{"compound": "Ca3Al8ZrO16", "space_group": "Cm", "system": "no spin", "method": "r2SCAN", "formation energy [eV atom⁻¹]": -3.20}